Computed values

[DFT (PBE)] Be2RuPt in P4/mmm: volume = 11.1 Å³/atom
[DFT (PBE)] AlGaSe3 in R3c: volume = 21.7 Å³/atom
[PET-MAD-S 1.6 (machine-learned potential)] Mg6SeTe5 in Cmmm: volume = 25.4 Å³/atom
[GFN1-xTB (tight binding)] SnSi9 in Cm: volume = 22.7 Å³/atom